Task: estimate the PET-OMat-S (machine-learned potential) result for Al₅PAs₂Sb₂ (Imm2, no. 44).
Answer: bulk modulus 61 GPa

Task: estimate the GGA-PBEsol result for GaAl₃AsSb₃ (P3m1, no. 156) (+2.4% strain along [0001], no Poisson relaxation) (remark: without LO-TO splitting).
Answer: top optical phonon 332 cm⁻¹

Q: What does HSEsol give for TaFePtPd (I4̄m2, no. 119) (biaxially strained by +1% in the (001) plane)?
A: The volume is 15 Å³ per atom.

Task: estimate the r²SCAN result for Cd₂Mg₄SOTe₄ (C2, no. 5).
Answer: volume 28 Å³ per atom

Task: estimate the LDA result for Sn₃P₄ (P4̄3m, no. 215) (remark: doubtful: it includes the strain energy of another functional's geometry).
Answer: energy of formation 0.1 eV per atom

Task: estimate the HSE result for Zn₃CoN (P4/mmm, no. 123).
Answer: net moment 0.2 μB per atom

Q: What does vdW-DF3-opt1 give for orthorhombic bismuth metasilicate (Cmc2₁, no. 36) (biaxially strained by -1.5% in the (100) plane)?
A: The calculated band gap is 2.9 eV.

Q: What does optB86b-vdW give for Li₂GaBS₄ (I4̄, no. 82)?
A: The calculated smallest direct gap is 3.037 eV.

Q: What does GW (G0W0@r²SCAN) give for HfSSe (P3m1, no. 156) (biaxially strained by -4.5% in the (0001) plane)?
A: The calculated smallest direct gap is 2.037 eV.

Task: estimate the GGA-PBEsol result for ZnHfN2 (I-42d).
Answer: calculated smallest direct gap 2.587 eV

Q: What does HSE give for HfZr₂TaN₄ (P3m1, no. 156)?
A: The volume is 11 Å³ per atom.

Q: What does r²SCAN+D3(BJ) give for Zr₃SSe₅ (P3m1, no. 156) (4 GPa) (remark: without LO-TO splitting)?
A: The top optical phonon is 332 cm⁻¹.

Task: estimate the GGA-PBEsol result for BaCdBiBr (R3̄m, no. 166) (remark: without LO-TO splitting).
Answer: top optical phonon 122 cm⁻¹

Q: What does PET-OMAD-S (machine-learned potential) give for Ti₃Ta₃Si₄ (Amm2, no. 38)?
A: The volume is 15 Å³ per atom.

Task: estimate the HSE result for Mg₂Cd₃SeTe₄ (R3m, no. 160) ((101̄0) biaxial strain, ε_∥ = +2.4%, ε_⊥ = 0).
Answer: calculated smallest direct gap 1.316 eV, energy relative to the unstrained cell 10.49 meV/atom and mean in-plane stress, positive in tension 2.000 GPa

Q: What does r²SCAN give for Cd₅S₄Te (R3m, no. 160) (remark: without LO-TO splitting)?
A: The top optical phonon is 291 cm⁻¹.

Task: estimate the LDA result for Hf₂MoPd (Fm3̄m, no. 225).
Answer: volume 17 Å³ per atom

Q: What does rev-vdW-DF2 give for HfNb₃Ta₄Ge₄ (Amm2, no. 38)?
A: The density of states within about 0.4 eV of the Fermi level is 0.518 states/eV per atom.

Task: estimate the HSE result for ZrWGeSi3 (P4mm).
Answer: energy of formation -0.3 eV per atom

Task: estimate the MACE-MPA-0 (machine-learned potential) result for B3AlP2Sb2 (P3m1) (remark: doubtful: it relaxed to a cell whose proportions differ from the given one's by over 8%; without LO-TO splitting).
Answer: top optical phonon 570 cm⁻¹

Q: What does vdW-DF-C09 give for LaAuSTe (R-3m)?
A: The volume is 28 Å³ per atom.

Task: estimate the rVV10 result for Nb3Se2 (I4/mmm).
Answer: volume 20 Å³ per atom

Task: estimate the GGA-PBEsol result for Zr4Ag (I4/mmm).
Answer: resistivity times mean free path, ρλ (along c) 22.25 10⁻¹⁶ Ω m²

Q: What does GGA-PBEsol give for TlGaF₄ (P4/mmm, no. 123) (with the lattice vectors of CsGaF₄) (remark: doubtful: two programs disagree under PBEsol)?
A: The calculated smallest direct gap is 4.352 eV.

Q: What does HSE give for MoWO₃ (R3c, no. 161)?
A: The volume is 10 Å³ per atom.

Q: What does HSE give for tetragonal PbTiO3 (P4mm)?
A: The calculated band gap is 3.1 eV.

Task: estimate the r²SCAN+D3(BJ) result for HfZrO (P3m1, no. 156).
Answer: resistivity times mean free path, ρλ (in the basal plane) 24.33 10⁻¹⁶ Ω m² and resistivity times mean free path, ρλ (along c) 12.55 10⁻¹⁶ Ω m²

Task: estimate the r²SCAN result for BTO (Amm2, no. 38) (under +1.5% shear between [001] and [010]).
Answer: mean distance to the nearest neighbour 2.062 Å, shortest distance from Ba to its first shell of neighbours 2.771 Å and longest distance from Ba to its first shell of neighbours 2.977 Å

Q: What does WC give for Au₇Rh (Fm3̄m, no. 225)?
A: The density of states within about 0.2 eV of the Fermi level is 0.560 states/eV per atom.

Task: estimate the r²SCAN result for AgCu (Pm-3m) (on the lattice of PdCu).
Answer: mean distance to the nearest neighbour 2.580 Å and mean distance from the Ag site to its 8 nearest neighbours 2.580 Å

Task: estimate the LDA result for chalcopyrite magnesium germanium phosphide (biaxially strained by +1% in the (100) plane).
Answer: volume 22 Å³ per atom

Q: What does CAM-B3LYP give for KBaSF (P4/nmm, no. 129)?
A: The calculated smallest direct gap is 6.655 eV.